First-principles data

compound  space group  system  functional  remark  E<sub>surf</sub> [J m-2]
scandium niobium oxide ScNb<sub>2</sub>O<sub>6</sub>  P4<sub>2</sub>/mnm, tetragonal  (110) surface plane  r²SCAN  -  0.65
Sr2Mg(CO3)3  P31c  (0001) surface  r²SCAN  perhaps lowered by a distortion  0.68
Li<sub>6</sub>MgGa<sub>2</sub> intermetallic  R-3m, rhombohedral  (11-23) surface plane  r²SCAN  -  0.69
zinc beryllium telluride ZnBe<sub>2</sub>Te<sub>3</sub>  Cc, monoclinic  (101) surface plane  r²SCAN  -  0.39
strontium lanthanum oxide Sr<sub>2</sub>La<sub>2</sub>O<sub>5</sub>  Cmce, orthorhombic  (110) surface plane  r²SCAN  may be polar  1.16
Ti<sub>3</sub>MoRh intermetallic  I4mm, tetragonal  (103) surface plane  r²SCAN  -  2.33
manganese cobalt silicide MnCo<sub>3</sub>Si<sub>4</sub>  R3, rhombohedral  (11-20) surface plane  r²SCAN  -  2.06
potassium gold phosphide K<sub>2</sub>AuP  Cmcm, orthorhombic  (110) surface plane  r²SCAN+rVV10  -  0.46
tantalum iron boride TaFeB<sub>3</sub>  Cmcm, orthorhombic  (010) surface plane  r²SCAN  -  2.21
BeZnSi2P4  I-4  (110) surface  r²SCAN+rVV10  -  1.23
ZnCuAgGeTe<sub>4</sub>  I-4, tetragonal  (211) surface plane  r²SCAN  -  0.35
Li2BaSiTe4  I-42m  (211) surface  r²SCAN  -  0.37
MgSO4  Pnma  (021) surface  r²SCAN+rVV10  -  0.71
magnesium rhodium antimonide Mg<sub>5</sub>Rh<sub>6</sub>Sb  Immm, orthorhombic  (100) surface plane  r²SCAN  -  1.72
ordered CdPbSb<sub>1.5</sub>P<sub>0.5</sub>  C2, monoclinic  (001) surface plane  r²SCAN+rVV10  -  0.47
calcium zirconium oxide Ca<sub>2</sub>ZrO<sub>4</sub>  Pbam, orthorhombic  (010) surface plane  r²SCAN  -  1.27
yttrium rhodium germanide Y<sub>3</sub>Rh<sub>4</sub>Ge<sub>13</sub>  Pm-3n, cubic  (210) surface plane  r²SCAN  -  1.03
Cd<sub>5</sub>OS<sub>4</sub>  P2<sub>1</sub>, monoclinic  (10-1) surface plane  r²SCAN+rVV10  -  0.60
MnFe  Pmma  (111) surface  r²SCAN  perhaps lowered by a distortion  1.68
CsCl-type ZnAu  -  (110) surface plane  r²SCAN  -  0.90
rubidium tetrathioarsenate (Rb<sub>3</sub>AsS<sub>4</sub>)  I-43m, cubic  (310) surface plane  r²SCAN  perhaps lowered by a distortion  0.33
Ti5NbC5  Cm  (131) surface  r²SCAN  -  2.01
K<sub>3</sub>SbO<sub>4</sub>  P2/c, monoclinic  (011) surface plane  r²SCAN  -  0.34
Cu<sub>3</sub>AsTe<sub>4</sub>  I-42m, tetragonal  (110) surface plane  r²SCAN+rVV10  -  0.46
barium gadolinium zinc germanide BaGdZn<sub>2</sub>Ge<sub>2</sub>  P-3m1, trigonal  (01-12) surface plane  r²SCAN  -  0.78
Y<sub>2</sub>Co<sub>2</sub>Al intermetallic  Immm, orthorhombic  (112) surface plane  r²SCAN  -  1.33
MgCu<sub>2</sub>GeTe<sub>4</sub>  I-42m, tetragonal  (110) surface plane  r²SCAN  may be polar  0.43
niobium sulfide Nb<sub>3</sub>S<sub>2</sub>  I4/mmm, tetragonal  (001) surface plane  r²SCAN+rVV10  -  0.29
strontium hafnium sulfide Sr<sub>2</sub>HfS<sub>4</sub>  Pbca, orthorhombic  (100) surface plane  r²SCAN+rVV10  -  0.67
Ag2CdGeS4  Pmn21  (230) surface  r²SCAN+rVV10  perhaps lowered by a distortion  0.43
InZnAsSe  R3m, rhombohedral  (10-14) surface plane  r²SCAN+rVV10  -  0.75
Hf6InN  R-3  (10-11) surface  r²SCAN  -  1.95